Simulation summary

MoNi$_{2}$ (space group P6/mmm) was studied in GGA-PBEsol, where its bulk modulus equals 261 GPa.

BaCdBiH (space group P3m1) was studied in GGA-PBEsol, where its bulk modulus equals 37 GPa.

Within HSE06, ScCdAu$_{4}$ (space group F$\bar{4}$3m) is found to have a bulk modulus of 119 GPa.

B$_{4}$P$_{2}$AsSb (space group Pmm2) was studied in GFN1-xTB (tight binding), where its bulk modulus equals 147 GPa.

SrNbNO$_{2}$ (space group P4mm) was studied in GGA-PBEsol, where its bulk modulus equals 112 GPa.

Within PET-OMat-S (machine-learned potential), gallium tantalate (space group Cmmm) is found to have a bulk modulus of 180 GPa.

Within GGA-PBEsol, LiBa$_{2}$NS (space group P4/mmm) is found to have a bulk modulus of 50 GPa.

Within MACE-MPA-0 (machine-learned potential), VPtO$_{4}$ (space group I4$_{1}$md) (remark: not the ground state) is found to have a bulk modulus of 219 GPa.

V$_{3}$Zn (space group Pm$\bar{3}$n) was studied in vdW-DF3-opt2, where its bulk modulus equals 177 GPa.

Within r²SCAN, anti-Ruddlesden-Popper Sr4Sb2O (space group I4/mmm) is found to have a bulk modulus of 45 GPa.

Within GGA-PBEsol, ordered Cd$_{0.4}$Zn$_{0.6}$Te (space group R3m) is found to have a bulk modulus of 46 GPa.

Within SevenNet-l3i5 (machine-learned potential), Fe2Pd5Pt (space group I4/mmm) is found to have a bulk modulus of 192 GPa.

LaPt$_{2}$Sn (space group R$\bar{3}$m) was studied in PET-OMAD-S (machine-learned potential), where its bulk modulus equals 100 GPa.

Cs2SeSO5 (space group P1) was studied in GGA-PBEsol, where its bulk modulus equals 14 GPa.

Within SevenNet-l3i5+D3(BJ) (machine-learned potential), zinc indium selenide (space group R3m) is found to have a bulk modulus of 41 GPa.

Ti$_{4}$NO (space group P2/m) was studied in MACE-MPA-0 (machine-learned potential), where its bulk modulus equals 193 GPa.

NbCoP (space group P$\bar{6}$2m) was studied in GGA-PBEsol, where its bulk modulus equals 252 GPa.

SrZn2N2 (space group P-3m1) was studied in GGA-PBEsol, where its bulk modulus equals 122 GPa.

Within LDA, SrAl$_{2}$Y (space group Fm$\bar{3}$m) is found to have a bulk modulus of 52 GPa.

Within MACE-MPA-0 (machine-learned potential), MgTiZn (space group P4/nmm) (remark: doubtful: it relaxed to a cell whose proportions differ from the given one's by over 8%) is found to have a bulk modulus of 65 GPa.

Within SevenNet-l3i5 (machine-learned potential), TiCuGe (space group P4/nmm) is found to have a bulk modulus of 135 GPa.

Within PET-OMat-S (machine-learned potential), MoPt$_{4}$ (space group I4/m) is found to have a bulk modulus of 258 GPa.

Within GGA-PBEsol, Hf$_{3}$TiRh$_{4}$Bi$_{4}$ (space group P$\bar{4}$3m) is found to have a bulk modulus of 140 GPa.

TiPdZn2 (space group Pmmn) was studied in GGA-PBEsol, where its bulk modulus equals 141 GPa.